r2SCAN+rVV10+SOC predicts that In2PbGeTe2 in Cm (remark: doubtful: it includes the strain energy of another functional's geometry) has an energy of mixing from InGeTe and InPbTe in the R-3m structure of 6.069 meV/atom.